Computed values

According to r²SCAN, LiH2C5O4 in P-1 has an average atomic basin volume of lithium from Bader analysis of 3.1 Å3, an average atomic basin volume of hydrogen from Bader analysis of 3.4 Å3, an average atomic basin volume of carbon from Bader analysis of 8.3 Å3 and an average atomic basin volume of oxygen from Bader analysis of 17.4 Å3.
At the r²SCAN level, Cr2Ni5Rh2 in C2/m shows a principal component of the electric field gradient at the chromium site of 1.57 ×10²¹ V/m², an electric field gradient asymmetry η at the chromium nucleus of 0.67, an abs(CQ) for Cr of 5.71 MHz, a position of the highest-frequency peak in the chromium NQR spectrum of 3.06 MHz, a principal component of the electric field gradient at the rhodium site of -2.05 ×10²¹ V/m² and an electric field gradient asymmetry η at the rhodium nucleus of 0.98.
At the r2SCAN shifted to the HSE06 gap level, Mg4HgS5 in #160 shows a n(E ⊥ c) at 589 nm of 2.29 and a c-axis refractive index at 589 nm of 2.20.
According to r2SCAN+rVV10, Pr4N2Te3 in #62 has an a-axis hole effective mass of 0.23 m0, a c-axis hole effective mass of 2.1 m0 and a mh* along b of 3.0 m0.
At the r²SCAN level, Ta4Nb3Ni6 in #166 shows a density of electronic states at εF of 1.03 per eV per atom.
At the r²SCAN level, rocksalt nickel hydride shows an average Bader charge of Ni of 0.25 e and an average Bader charge of H of -0.25 e.
At the r2SCAN+rVV10 shifted to the HSE06 gap level, C9H6O7Sr in #2 shows a direct absorption edge (α = 1 μm⁻¹) of 4.31 eV, a computed absorption onset relative to the band gap of 0.01 eV, a direct absorption edge (α = 10 μm⁻¹) of 4.39 eV, a direct contribution to the absorption coefficient at 589 nm of 0.00 per μm and a limiting efficiency of a 0.5-micrometre-thick solar cell based on the direct absorption spectrum of 0.0 %.
According to r2SCAN+rVV10, ZrAt2Cl in #63 has a mean atomic volume of 36.5 Å³ per atom.
According to HSE06, CsRbPuBr6 in #163 has a computed direct band gap of 2.20 eV.
At the r²SCAN level, Ni5Al in #65 shows an average Bader charge of Ni of -0.41 e and an average Bader charge of Al of 2.07 e.
At the r²SCAN level, Nb2Pd9Bi in #123 shows a Nb 4d projected DOS at the Fermi level (states/eV per Nb atom) of 1.24, a Pd 4d projected DOS at the Fermi level (states/eV per Pd atom) of 0.29, a Bi 6s projected DOS at the Fermi level (states/eV per Bi atom) of 0.052 and a Bi 6p projected DOS at the Fermi level (states/eV per Bi atom) of 1.06.
According to r²SCAN, CaNi2Al9 in #191 has a shear elastic modulus of 53.7 GPa, a Young's modulus of 134 GPa, a Poisson's ratio of 0.25, a density ρ of 3.23 g/cc, a bulk modulus of elasticity of 89.0 GPa and a universal anisotropy index (5G_V/GR + KV/KR − 6) of 0.11.